Computed values

Crystal; System; Method; Remark; Result
ordinary Si-O bond in the near-interface region of a-SiO₂ on a-InGaZnO₄, model 2; 2.1 Å into the amorphous SiO2 from interface 1, total charge 0, reaction: Si-O + NH3 → Si-NH2 + H-O; hybrid DFT (HSE06); "one path at one site in one model; may include a change elsewhere in the stack; not checked against measurements"; "forward activation energy 1.86 eV; back-reaction barrier, E_b,rev 1.24 eV; reaction energy, ΔE 0.62 eV"
nitrogen substituting for oxygen in amorphous indium gallium zinc oxide (In:Ga:Zn = 1:2:1); at an O site originally bonded to Ga at 1.85 Å, Ga at 1.86 Å, In at 2.22 Å; hybrid DFT (HSE06); "a learned potential made the glass; not checked against measurements, and a related check on crystals missed; a single hole may be bound too weakly; one site in one model; includes a lasting rearrangement of the glass"; "(+1/0) charge transition level below the CBM 1.08 eV; (0/−1) charge transition level below the CBM 0.85 eV; (+1/0) charge transition level above the VBM 1.69 eV; (0/−1) charge transition level above the VBM 1.92 eV"
initially clean amorphous HfO₂ with 2.5 O atoms per nm² each replaced by 2 F; 1.20 nm² cell; r2SCAN+rVV10; "a rebuilt layer, which a real surface needn't reach; one patch of a glass that a learned potential made"; "⟨q_Bader⟩, added F, CN_Hf = 2 -0.77 e; mean F-Hf bond distance for added F coordinated to 2 Hf 2.172 Å"
gaseous Hf(NH2)⁺; singlet, cation of: amidohafnium; B2GP-PLYP-D3(BJ)//ωB97X-D3(BJ); -; electronic energy difference (triplet minus singlet) 0.39 eV